We ran AM05 on Ta3Al5 (Fmm2) and found that its heat of formation is -0.11 eV per atom.
We ran DFT (LDA) on trigonal Pd2RhAl3 (P-3m1) and found that its heat of formation is -0.94 eV per atom.
When tetragonal Ti8Fe3Ni (P422) is calculated with PET-OMat-S (machine-learned potential), the heat of formation is -0.20 eV per atom.
When tetragonal CaIrMnSi2 (I-4m2) is calculated with MACE-MPA-0 (machine-learned potential), the heat of formation is -0.70 eV per atom.
When trigonal SrCu2Se2 (P-3m1) is calculated with SevenNet-0 (machine-learned potential), the heat of formation is -0.85 eV per atom.
When tetragonal SrLa2S2H4 (I4/mmm) is calculated with SOGGA, the heat of formation is -1.25 eV per atom.
When rhombohedral AlB3N3Sb (R3m) is calculated with DFT (r2SCAN), the heat of formation is -0.23 eV per atom.
When ZnGa4P4S (R3m) is calculated with r2SCAN+D3(BJ)-ATM (remark: doubtful: it includes the strain energy of another functional's geometry), the heat of formation is -0.61 eV per atom.
When hexagonal Sr2PdAgP2 (P-6m2) is calculated with DFT (PBEsol), the heat of formation is -0.91 eV per atom.
We ran r2SCAN+SOC on orthorhombic NbW2VC4 (Cmm2) and found that its heat of formation is -0.17 eV per atom.
When monoclinic ZrSnSSe3 (Cm) is calculated with PET-OMat-S+D3(BJ) (machine-learned potential), the heat of formation is -0.94 eV per atom.
When cubic TiCu2Al (F-43m) is calculated with LAK, the heat of formation is -0.14 eV per atom.